Calculated properties

At the DFT-PBEsol level, Ru5Cu2Ag in #8 shows a density of states within about 0.2 eV of the Fermi level of 0.936 states/eV per atom.
At the DFT (r2SCAN) level, Fe3Ta2Zr in #123 shows a density of 11.48 g/cm³, a mean distance to the nearest neighbour of 2.651 Å, a lattice constant a of 3.086 Å, a lattice constant c of 9.427 Å and a mean distance from the Zr site to its 8 nearest neighbours of 2.794 Å.
According to r²SCAN+D4, C8H7NO2 in #4 (remark: doubtful) has a mean electron mass of 3.97 electron masses.
At the B1WC level, ScGe2BiTe5 in P3m1 shows a computed smallest direct gap of 1.249 eV.
According to DFT-PBEsol, FeLa in #63 (remark: doubtful: it relaxed to a cell whose proportions differ from the given one's by over 8%) has a Poisson's ratio (Hill average) of 0.361, a longitudinal speed of sound in a polycrystal of 3.022 km/s, a transverse speed of sound in a polycrystal of 1.408 km/s and an elastic Debye temperature of 168.1 K.
According to r²SCAN+D3(BJ), HfTa2Pt2S10 in C2/m (at 1.5 GPa) has a density of states within about 0.4 eV of the Fermi level of 0.286 states/eV per atom.
At the hybrid DFT (HSE06) level, TaMg2N3 in #15 (uniaxially strained by +0.75% along [010]) shows a computed smallest direct gap of 3.451 eV, a hole mass (harmonic mean over directions) of 0.589 m_e, an energy relative to the unstrained cell of 0.239 meV/atom and a uniaxial stress, positive in tension of 0.906 GPa.
According to DFT (r2SCAN), Ga3InP2Sb2 in #9 has a volume of 26 Å³ per atom.
At the hybrid DFT (HSE06) level, GaCd2CuSe4 in #31 shows a computed smallest direct gap of 1.362 eV and a median energy of the optical transitions of 5.861 eV.
According to HISS, carbon bisulfide in #205 has a computed band gap of 4.4 eV.
According to hybrid DFT (HSE06), germanium(IV) selenide in #152 has a volume of 28 Å³ per atom.
According to DFT-PBEsol, MoSr3Se6 in #12 has an energy of formation of -1.1 eV per atom.